With r2SCAN+rVV10, we obtain for InSbSe3(103) surface (Pnma) (terminated by half a plane of Se over Se, In, Sb, Se, Sb, InSe, half a plane of Se and Se) a vertical relaxation of surface selenium (negative towards the centre of the slab) of -1.96 Å.
Calculations on the (10-1) surface of Y3In5S12 (P21/m) (ending in half a plane of Y over InS, from the bulk band edges) with HSE yield an ionisation energy of 6.43 eV.
With r²SCAN, we obtain for a dilute Fe dopant in Al12Mn (Im-3) (remark: it replaces Mn; with a chemical potential of -0.93 eV for the replaced atom) a ΔH_sol (elemental solute reference) of -0.76 eV.
Calculations on Ag2BeSnTe4 (I-42m) with r2SCAN+rVV10 yield a cell volume per atom of 29.8 Å3/atom.
Calculations on La_Sr in BO3PSr3 (P6_3/mmc) (at (0, 0, 0.25) on the 2b Wyckoff position) with r2SCAN with HSE06 band edges (remark: further charges may be stable) yield an unpaired-electron count n_unp at a net charge of +1 of 0.00 and an unpaired-electron count n_unp at a net charge of 0 of 1.
With r2SCAN with HSE06 band edges, we obtain for S_Br in BiBrCdS2 (C2/m) (in the growth regime where the defect forms most readily) a defect formation energy at the valence band maximum (q = +3) of -1.04 eV, a defect formation energy at the valence band maximum (q = +1) of 0.73 eV and a defect formation energy at the valence band maximum (q = -1) of 2.03 eV.
Calculations on interstitial nitrogen (N_i) diffusion in ordered Hf0.5Zr0.5O2 (ordered ferroelectric, triply positive) with r²SCAN (remark: this method missed its lab check) yield a migration energy Em parallel to [1 -1 0] of 0.94 eV.
Calculations on barium tritelluride(100) surface (P-42_1m) (terminated by Te over BaTe, from the bulk band edges) with r2SCAN+rVV10 yield an E_vac − E_CBM of 4.34 eV.
With r2SCAN with HSE06 band edges, we obtain for V_N in CdGaNO (Pca2_1) (remark: further charges may be stable) a no-phonon line energy for electron trapping by the defect in charge state +3 of 0.92 eV, a relaxation energy for electron capture in charge state +3 of 0.62 eV, an average phonon energy for electron capture in charge state +3 of 18 meV, a lower bound on the HR factor for electron capture at charge +3 of 33.7 and a classical energy barrier to non-radiative electron capture by the defect in charge state +3 of 0.04 eV.
With r2SCAN+rVV10 with HSE06 band edges, we obtain for V_Mg in ordered Mg0.5Cd0.5Se (R3m) (in the growth regime where the defect forms most readily) a defect formation energy at the valence band maximum (q = +3) of 1.90 eV, a defect formation energy at the valence band maximum (q = +2) of 1.47 eV, a defect formation energy at the valence band maximum (q = +1) of 2.49 eV, a defect formation energy at the valence band maximum (q = 0) of 2.76 eV, a defect formation energy at the valence band maximum (q = -1) of 2.93 eV and a defect formation energy at the valence band maximum (q = -2) of 4.28 eV.
With r²SCAN, we obtain for neutral V_Zn in Be2Se3Zn (Cc) (at the Zn-rich extreme) a defect formation energy without geometry optimisation of 3.90 eV.
Calculations on Bi3O7Sb (P-1) with r²SCAN yield a formation energy from the elements of -1.42 eV/atom.
With r2SCAN with HSE06 band edges, we obtain for interstitial Si in parawollastonite (CaSiO3) (P21/c) (in the growth that favours it most) a defect formation energy at the valence band maximum (q = -2) of 15.75 eV.
Calculations on interstitial hydrogen (H_i) diffusion in zinc telluride (singly positive) with CCSD(T) embedded in RPA+ (remark: this method missed its lab check) yield an Em (3D) of 0.55 eV.
Calculations on wurtzite cadmium telluride(21-30) surface (terminated by CdTe over CdTe) with r2SCAN+rVV10 yield a scalar surface stress ½ Tr f (positive if tensile) of 0.2 N/m.
Calculations on O on N's site in YWN3 (C2/c) (site 8f at 0.13 0.24 0.15) with HSE (remark: further charges may be stable) yield an E(+1/0) - E_VBM of 2.82 eV and an E_CBM - E(+1/0) of 0.56 eV.
Calculations on L12 Mn3Rh(100) surface (Pm-3m) (terminated by MnRh over 2 Mn) with r²SCAN yield a work function φ of 4.34 eV.
Calculations on C on O's site next to Zr on Si's site in α-quartz SiO2 (P3221) with HSE yield a binding energy (EF at midgap, > 0 is attractive) of -0.53 eV and a binding energy (neutral pair from neutral constituents, > 0 is attractive) of -0.53 eV.
With r2SCAN+rVV10 with HSE06 band edges, we obtain for N on S's site in orthorhombic GeS (Pnma) (in the growth that favours it most) a formation energy ΔEf with the Fermi level at the center of the bandgap of 1.69 eV.
With PBE0, we obtain for Si on Hf's site next to interstitial Li in monoclinic HfO2 (P21/c) a binding energy (Si_Hf^{×} + Li_i^{•} -> (Si_Hf-Li_i)^{•}, > 0 is attractive) of 1.09 eV.
With r2SCAN+rVV10, we obtain for the (010) surface of Cu2SnTe3 (Imm2) (ending in Te over Cu) a work function φ of 4.55 eV.
With r²SCAN, we obtain for the (101) surface of YbPb (P4/mmm) (ending in YbPb over YbPb) a work function φ of 3.64 eV.
Calculations on neutral V_Li in CaLiO9P3 (P-1) (at the Li-rich extreme) with r²SCAN yield a formation energy E_f of 6.56 eV.
Calculations on a random solid solution of Gd1.833Y1.167GaO6 (Cmc2_1) with r²SCAN yield a mixing energy of 1.2 meV atom⁻¹, an interaction parameter Ω of 0.017 eV per shared site, a theoretical density of 6.80 g/cm3 and a relative volume deviation from Vegard's law of 0.0 %.